DFT results

| crystal | symmetry | case | functional | remark | result | expt. |
|---|---|---|---|---|---|---|
| SiO2 | - | (001) film, about 9 Å thick, with S for the outermost O | DFT-PBEsol | - | E_vac − E_VBM 7.06 eV | - |
| CdHgZnTe3 | Cm | - | Stillinger-Weber (force field) | without LO-TO splitting | top zone-centre optical mode 259 1/cm | - |
| Na6GeSe | P-6m2 | - | PW91 | - | N(E) within ~0.4 eV of E_F 0.280 states/eV per atom | - |
| PbSn3O8(010) surface | Cmmm | film thickness 3.5 Å | DFT-PBE | - | mean distance to the closest neighbouring atom 2.054 Å; distance between the top and bottom atomic planes of the slab 2.613 Å; closest atom–atom distance 1.992 Å | - |
| TiGe(0001) surface | P63/mmc | film thickness 10.1 Å | DFT-r2SCAN | - | E_vac − E_CBM 4.67 eV | - |
| ScAl3O6 | Cm | neutral missing O atom (next to 1 Al and 2 Sc), 30 atoms per supercell, pure elements as reference | DFT-PBEsol | - | defect formation enthalpy ΔH_f 6.51 eV | - |
| MnCoPtNi(110) surface | Pmm2 | film thickness 8.5 Å | DFT-PBEsol | - | workfunction 5.01 eV | - |
| SnC | P63mc | B-on-C substitution (site 2 of 3), sublattice concentration 1/24 | DFT-r2SCAN | doubtful | net spin magnetization integrated over the cell 0.338 μB; largest single-site spin moment (m_max) 0.063 μB | - |
| Co9S8 | I4/mmm | - | DFT-PBEsol | - | N(E) within ~0.4 eV of E_F 0.398 states/eV per atom | - |
| ScCoSn | Fmmm | (110) surface, 6.8 Å film | DFT-PBE | - | workfunction 3.55 eV | - |
| zinc-blende AlAs | F-43m | (110) surface, 4.1 Å film | PET-MAD-S 1.6 (machine-learned potential) | - | surface energy σ 0.67 J/m2 | - |
| Ta2BP | R-3m | - | SevenNet-l3i5 (machine-learned potential) | - | elastic stiffness c44 109.1 GPa; Poisson's ratio (Voigt–Reuss–Hill average) 0.340; longitudinal wave velocity of the polycrystalline aggregate 4.905 km/s; shear sound speed (polycrystalline) 2.416 km/s; θ_D from elastic constants 333.9 K | - |
| BN | P-6m2 | two-dimensional structure, 5 layers thick | rev-vdW-DF2 | - | energy of cleavage 0.38 J/m2 | - |
| clinopyroxene MgGeO3(001) surface | C2/c | film thickness 10.2 Å | DFT-r2SCAN | - | E_vac − E_CBM 3.41 eV | - |
| HfSnSi2O8 | I-4m2 | neutral O vacancy (2-fold site), 36-atom cell, from the pure elements | DFT-PBEsol | doubtful | defect formation enthalpy ΔH_f 5.66 eV | - |
| SiC | P-6m2 | - | vdW-DF | - | theoretical band gap E_g 0.92 eV | SiC (4H, P63mc): band gap 3.26 eV (300 K) |